Computed values

transition-state theory on optB88-vdW//r²SCAN+rVV10 gives HfCl4 adsorbed on a full inhibitor layer of butyltrihydroxysilane (bound by Si(nBu)(OH)3 + OH* → SiC4H11O3* + H2O; 4.2 per nm²), less one molecule per cell, on a-HfO2 (6.7 OH/nm²) (in-plane cell area 1.19 nm²) (remark: not checked against measurements; one patch of a glass that a learned potential made; the reference layer relaxed to a lower form; with estimated vibrations) an Arrhenius activation energy of molecular desorption at 250 °C of 1.64 eV, a log10[k_des,mol (s⁻¹)] at 150 °C of -2.2, a log10[k_des,mol (s⁻¹)] at 250 °C of 1.6 and a log10[k_des,mol (s⁻¹)] at 350 °C of 4.1.
r²SCAN+rVV10 predicts that bis(N,N'-diisopropylacetamidinato)manganese adsorbed on a full inhibitor layer of (dimethylamino)trimethylsilane (bound by SiMe3(NMe2) + H* → SiC3H9* + C2H7N; 2.8 per nm²), less one molecule per cell, on a-SiO2 (4.1 OH/nm²) (in-plane cell area 1.45 nm²) (remark: not checked against measurements; crowded by its periodic images; one patch of a glass that a learned potential made; the slab has a lower form) has a non-dissociative adsorption energy (negative if bound) of -0.90 eV.
r²SCAN+rVV10 gives the reaction [C2H5S2]* + Ru(tmm)(CO)3 → [C2H5S2]Ru(tmm)(CO)2* + CO (Ru(tmm)(CO)3 = tricarbonyl(trimethylenemethane)ruthenium) at a full inhibitor layer of 1,2-ethanedithiol (bound by ethanedithiol → C2H5S2* + ½ H2; 3.4 per nm²), less one molecule per cell, on bare TiN(100) (1.78 nm² cell) (remark: an unconfirmed saddle; the reference layer relaxed to a lower form) a Ru–S distance of the forming or breaking bond in the activated complex of 3.14 angstrom and a Ru–C distance of the forming or breaking bond in the activated complex of 2.61 angstrom.
transition-state theory on rev-vdW-DF2//r²SCAN+rVV10 predicts that the reaction Hf(NMe2)4 → C8H23HfN4* + H* (by C-H scission; Hf(NMe2)4 = tetrakis(dimethylamido)hafnium) at a full inhibitor layer of tris(dimethylamino)(methyl)silane (bound by SiMe(NMe2)3 → SiC5H15N2* + C2H6N*; 1.3 per nm²) on bare W(110) (1.48 nm² cell, gas at 10 Pa) (remark: not checked against measurements; a product has no bond to the surface, and might desorb; an unconfirmed saddle; the inhibitors move aside, over an unknown barrier; with estimated vibrations) has a log k_b (base 10, backward reaction, s⁻¹) at 250 °C of 5.5.